DFT results

Q: What does r2SCAN+rVV10//rev-vdW-DF2 give for H2O2 adsorbed on Rh(111) precovered with 3.0 CH2CHCH2 per nm² (1.01 nm² cell) (remark: the same calculation in rev-vdW-DF2 missed its lab check on clean surfaces; the slab's lower magnetic state isn't used)?
A: The adsorbate binding energy (negative = attractive) is -0.76 eV.